HSE06 predicts that a Rb₃SmP₂S₈(102̄) slab [P2₁, No. 4] (Rb termination above 2 S, S (out of PS₂), Rb, PS (out of PS₂) and P, from the bulk band edges) (remark: 4f levels left out) has an ionization energy of 5.09 eV.
r2SCAN gives a Hᵢ-Si_Hf pair in zircon-type HfSiO₄ a metastable transition level above valence band (+1/0) of 3.54 eV, a metastable transition level above valence band (0/-1) of 2.66 eV and a metastable transition level above valence band (-1/-2) of 6.24 eV.